First-principles data

* Ga₄P (P4̄3m, No. 215): rev-vdW-DF2 volume per atom 21 Å³/atom